Computed values

1. Cu Σ27(115) GB with S segregated to the large-volume substitutional site: r²SCAN (VASP, on a learned potential's structure, cutoff ev: 450, mesh ang: 32) segregation energy per defect -0.37 eV, boundary energy 0.45 J/m²
2. indium dopant replacing silicon at site 4 of atomic plane 4 (coordinated by 4 Si) at the interface between silicon and amorphous Ti0.50Si0.50, sample 9: r2SCAN volume added by the dopant 6.88 Å³, energy left once the dopant is taken out 0.0015 eV, volume change left once the dopant is taken out, in size 0.28 Å³
3. (100) twist grain boundary (Σ = 5) in copper in its second atomic arrangement: LDA (SIESTA, unrelaxed, basis: double-ζ polarised, mesh ang: 28, transmission mesh ang: 130) specific resistance 0.188 fΩ m²
4. P for Si in plane 2 (site 2, with 1 Ti and 4 Si as neighbours) at a contact of amorphous Ti0.50Si0.50 on Si, sample 26: r²SCAN (VASP, unrelaxed, k points: 4) segregation energy from the bulk -0.32 eV, shift of the electron barrier -0.141 eV